r2SCAN+rVV10 run on Hf3NZn3 (space group Fd-3m, no. 227) finished: energy of formation = -0.83 eV per atom
r2SCAN+D4 run on VO(AsO4) (space group P4/n) finished: net moment = 0.00 μB per atom
r²SCAN run on potassium tetrasilicate wadeite, (10-11) face (remark: perhaps lowered by a distortion) finished: surface energy = 1.45 J/m²
PBEsol run on Sr(NO3)2 (space group Pa-3), (111) surface finished: surface energy = 0.20 J/m²
r²SCAN run on Cu22Yb6Zn (space group R3m, no. 160) finished: volume = 15.0 Å³ per atom
r²SCAN run on KCaSF (space group Pnma), (101) surface finished: surface energy = 0.36 J/m²
r²SCAN run on Mn2Pt5W (space group Cmmm, no. 65) finished: density = 17.63 g/cm³, energy above competing phases = 117 meV/atom, cohesive energy = 5.78 eV/atom, states at Fermi level = 0.46 per eV per atom
r2SCAN+U run on GeMgNiO4 (space group Imma, no. 74) finished: net moment = 0.00 μB per atom
derived from HSE06, and from the study of self-trapping (r2SCAN+rVV10, with the carrier's self-interaction removed) run on sodium peroxide (space group P-62m, no. 189) finished: computed band gap less the depth of the self-trapped hole's level = 1.52 eV
r2SCAN+rVV10 run on MnHf3Se7 (space group P-3) finished: shear modulus = 30 GPa, Young's modulus = 72 GPa
r2SCAN+rVV10 run on K3SbTe3 (space group R3m, no. 160), (11-20) face finished: semilocal ionisation energy = 3.25 eV, semilocal electron affinity = 2.20 eV
r²SCAN run on Mg32S6Se25Te (space group R3m, no. 160), (10-11) face finished: surface energy = 0.40 J/m²
r2SCANh run on Ag3Mg2O6Sb (space group C2/m, no. 12) finished: computed band gap = 2.23 eV
r²SCAN run on Cu16Cd7PtSi8Te8S24 (space group Cm), (111) surface finished: surface energy = 0.39 J/m²
r2SCAN+rVV10 run on Bi5Se8 (space group R-3m, no. 166) finished: density = 7.43 g/cm³, energy above competing phases = 53 meV/atom, cohesive energy = 3.01 eV/atom, states at Fermi level = 0.32 per eV per atom
TDDFT on the F centre (PBE0, in an embedded cluster) run on Cl6Rb4Sr (space group R-3c, no. 167) finished: mean energy of the F centre's absorption band by TDDFT = 2.41 eV, photon energy of the lowest part of the F centre's band by TDDFT = 2.18 eV, splitting of the F centre's band by TDDFT = 0.58 eV
HSEsol run on NaBa4Lu3H6O6 (space group P21/c) finished: energy of formation = -2.06 eV per atom
r²SCAN run on MgAl2SiP4 (space group Pmn21) finished: energy of formation = -0.63 eV per atom
r²SCAN run on Re5Sc3W (space group P63/mcm, no. 193) finished: volume = 17.3 Å³ per atom
r2SCAN+rVV10 run on Hf2Co2SnTe (space group P-4m2) finished: volume = 18.1 Å³ per atom
r2SCAN+DMFT at 600 K with a fixed double counting run on CaGeLu2Rh2Si2 (space group Cmcm, no. 63), double counting: fixed, kelvin: 600 finished: magnetic ions' share of the states at the poorer edge of the gap by DMFT, taken as 0 if there is no gap or a wide band sets it = 0.00 %
r²SCAN run on Ge2Se3Zn (space group Pmmn, no. 59) finished: energy of formation = -0.37 eV per atom
r²SCAN run on Ge7Hf6Pt7Sc (space group R3, no. 146) finished: shear modulus = 56 GPa, Young's modulus = 151 GPa
r²SCAN run on titanite-type NaO5PTi finished: density = 3.35 g/cm³, energy above competing phases = -17 meV/atom, cohesive energy = 5.73 eV/atom
r²SCAN run on BeHgS2 (space group I-42d, no. 122) finished: electrons' distance to the next band at their edge = 0.85 eV, holes' least distance to the next band, among the states near their edge = 0.11 eV, hole mass in the lightest direction = 0.75 mₑ, hole mass in the heaviest direction = 0.99 mₑ, distance from the holes' edge to the other spin's = 0.00 eV, holes' distance to the next band at their edge = 0.16 eV
HSE06 run on Ca5HfMgO8 (space group Immm, no. 71) finished: energy of formation = -3.06 eV per atom
r²SCAN run on titanium pyroarsenate (space group C2/c, no. 15) finished: electronic permittivity by r2SCAN = 4.00
r²SCAN run on Cr2Tc2Ti3 (space group R-3m, no. 166) finished: shear modulus = 77 GPa, Young's modulus = 196 GPa
r²SCAN run on Li2MgCl4 (space group Fd-3m) finished: bulk modulus = 33 GPa
r2SCAN+rVV10 run on GdGe6In11SeTe35 (space group P1, no. 1) (remark: the magnetic order is undecided) finished: net moment = 0.13 μB per atom
r2SCAN+rVV10 run on InSbTe3 (space group Pnma) finished: net moment = 0.00 μB per atom
HSE06 run on thallium tungstate (space group Pnma, no. 62) finished: computed band gap = 4.42 eV